the reaction MoN(PF3)3* → MoN(PF3)2* + PF3* on Mo/N-terminated β-Mo2N(001) by harmonic transition-state theory on r2SCAN+rVV10//rev-vdW-DF2 (remark: the same calculation in rev-vdW-DF2 missed its lab check on barriers) => log10 of the backward rate constant in s⁻¹ (300 °C, per site at unit coverages) 4.7
hydroxylated monoclinic HfO2(-111) surface (2.3 terminal OH/nm², 2.3 bridging OH/nm²), N atom (in C8H24N4Ta; bonded to 2 C and Ta; one of 3 alike) of the adsorbed product of the step O-H* + Ta(NMe2)5 → O-Ta(NMe2)4* + HNMe2, adsorbate coverage of 0.76 per nm² by r2SCAN ΔSCF on r2SCAN+rVV10 geometries (remark: not checked against measurements; the product may have lower forms) => core-level N 1s binding-energy shift (relative to N bonded to 2 C and Ta in gaseous Ta(NMe2)5, a mean over 5 such atoms) 0.11 eV, initial-state part of the N 1s shift (relative to N bonded to 2 C and Ta in gaseous Ta(NMe2)5, a mean over 5 such atoms) 1.03 eV, final-state (screening) part of the N 1s shift (relative to N bonded to 2 C and Ta in gaseous Ta(NMe2)5, a mean over 5 such atoms) -0.92 eV
reaction AlCpI* → Al(Cp)* + I* on Al-terminated D023-ZrAl3(110) by harmonic transition-state theory on RPBE//rev-vdW-DF2 => log10 of the forward rate constant in s⁻¹ (200 °C) 12.4, log10 of the forward rate constant in s⁻¹ (300 °C) 12.4, log10 of the forward rate constant in s⁻¹ (400 °C) 12.4, log10 of the backward rate constant in s⁻¹ (300 °C, per site at unit coverages) 9.1
isolated Hf adatom on Os(0001) by DFT-PBEsol (remark: the same calculation in r2SCAN+rVV10 missed its lab check on barriers) => hopping diffusion barrier in the easiest direction 0.441 eV
gaseous PH(NEtMe)2, name: bis(ethylmethylamino)phosphine by ωB97X-D3(BJ) => P-H distance (center to ligand) 1.418 Å, P-N distance (center to ligand) 1.699 Å, H-P-N angle 95 degrees, N-P-N angle 112 degrees
anatase (titanium dioxide), chromium substituting for titanium, charge 0, spin 1, about C2v symmetry, nucleus: Ti with 6 O at 1.94 to 1.98 Å, 3.75 Å from the atom with the most spin, mean of 2 alike by DD-PBE0 on HSE06 geometries (remark: not checked against measurements) => quadrupole coupling eQVzz/h of ⁴⁷Ti 9.10 MHz
chlorine-terminated Si(110) surface, neutral S atom on Si's site, surface cell area 1.25 nm² by r2SCAN+rVV10 (remark: this method missed its lab check; includes a rearrangement of the surface; includes the strain of a crowded layer) => segregation energy from the sixth atomic layer to the second atomic layer (negative if favourable) -0.12 eV, segregation energy from the sixth atomic layer to the fourth atomic layer (negative if favourable) -0.02 eV, segregation energy from the sixth atomic layer to the top atomic layer, with that site's Cl gone to the gas as ½ Cl2 (negative if favourable) -0.28 eV
amorphous InGaZnO4 with a surface OH density of 6.9 nm⁻², Al atom (in C3H7AlO; bonded to O, and to 3 O of the surface) of the adsorbed product of the step O-H* + O-AlMe(OiPr)* → (O)2Al(OiPr)* + CH4 (earlier: AlMe2(OiPr) monomer binds at O-H and loses Me as CH4), adsorbate coverage of 0.86 per nm² by r2SCAN+rVV10 (remark: one small patch, and a learned potential made the glass; the surface is metastable, as it has a lower form; the product may have lower forms) => bond length Al-O 1.81 Å, shortest bond length Al-O (to the surface) 1.75 Å, longest bond length Al-O (to the surface) 1.79 Å, height above the adsorbate-free surface's top heavy atom -0.5 Å
amorphous Ga2O3, O atom (bonded to 3 Ga; 2.92 Å from the defect) at interstitial H (charge -1; as a hydroxyl; nearest metals Ga at 2.4 Å, Ga at 2.6 Å, Ga at 2.8 Å, Ga at 2.8 Å and Ga at 2.9 Å) by LAK on r2SCAN geometries (remark: such values missed their lab check; a learned potential made the glass; metals trap two of the electrons) => quadrupole coupling C_Q of ¹⁷O 4.48 MHz
β-Si3N4(0001) with 6.0 NH2 and 6.0 NH per nm², reaction N-SiH(NMe2)2* + NH2 → N-SiH(NH2)(NMe2)* + NMe2 (ligand's substitution by a radical; following N-H* + SiH(NMe2)3 → N-SiH(NMe2)2* + HNMe2; the grafted Si is bonded to one NH of the surface), 1.50 nm² cell by transition-state theory on RPBE//r2SCAN+rVV10 (remark: not checked against measurements; a barrierless path may exist) => log10 of the rate of crossing the barrier in s⁻¹ (from the gas at 1 Torr, per free site, 100 °C) -4.2, log10 of the rate of crossing the barrier in s⁻¹ (from the gas at 1 Torr, per free site, 200 °C) -2.9, log10 of the rate of crossing the barrier in s⁻¹ (from the gas at 1 Torr, per free site, 300 °C) -2.1, log10 of the rate of crossing the barrier in s⁻¹ (from the gas at 1 Torr, per free site, 400 °C) -1.4
the reactant complex of the gas-phase ligand exchange BBr(CH2CH3)2 + Zn(C2H5)2 → B(CH2CH3)3 + Zn(C2H5)Br, singlet by PW6B95-D3(BJ)//ωB97X-D3(BJ) (remark: not checked against measurements) => enthalpy at 298 K relative to the separated reactants -25.9 kJ/mol
OH-terminated α-cristobalite SiO2(101) with 4.9 single Si-OH groups per nm², band of the antisymmetric N-C stretch of CH2 bonded to C and N (mixed with the skeletal bend at CH2 bonded to two C; one mode per cell) at the reacting site after the step O-H* + SiMe3(NC4H8) → O-SiMe2(NC4H8)* + CH4, 1.6 nm² supercell by rev-vdW-DF2 (remark: not checked against measurements; the product may have lower forms) => infrared intensity (per cell, field normal to the surface) 35 km/mol
MgO in Fm-3m, Pd on Mg's site, net spin 1 μB at charge -1 and 0 μB at charge -2 by HSE06 + one-dimensional multiphonon theory (remark: depends on where the coupling is taken; such values missed their lab check badly, and real capture can be far faster) => direct multiphonon capture cross-section at 300 K (electron capture at charge -1) 8.5e-19 cm², direct multiphonon capture cross-section at 150 K (electron capture at charge -1) 1e-19 cm², direct multiphonon capture cross-section at 450 K (electron capture at charge -1) 2.5e-18 cm², direct multiphonon capture coefficient at 300 K (electron capture at charge -1) 1.7e-11 cm³/s, activation energy of the capture cross-section near 300 K (electron capture at charge -1) 0.07 eV
w-aluminum nitride, gold substituting for aluminum, N↑ − N↓ equivalent to 3 μB at q = +1 and 2 μB at q = 0 by HISS (remark: such barriers missed their lab check, and real ones can be far lower) => classical capture barrier from the configuration-coordinate curves (hole capture at charge 0) 0.40 eV, Marcus capture barrier (hole capture at charge 0) 0.41 eV
gaseous Hf(N(CH3)2)2(SiH3)Cp by ωB97X-D3(BJ) => dipole moment 3.80 D
HfZrO4 (HZO) in Pc, complex formed by an oxygen monovacancy and lanthanum substituting for zirconium, polar orthorhombic phase, Hf and Zr in alternate (001) planes, charge 0, spin 1/2, on the O site with 1 Hf and 2 Zr at a mean 2.11 Å, about C1 symmetry, nucleus: O with 2 Hf at 2.05 to 2.13 Å and 1 Zr at 2.17 Å, 2.13 Å from the atom with the most spin by DFT-HSE06 => principal ¹⁷O hyperfine value (smallest in size) -5.66 MHz, principal ¹⁷O hyperfine value (middle in size) -5.82 MHz, principal ¹⁷O hyperfine value (largest in size) -10.8 MHz, core-polarization part of the isotropic ¹⁷O hyperfine coupling 0.87 MHz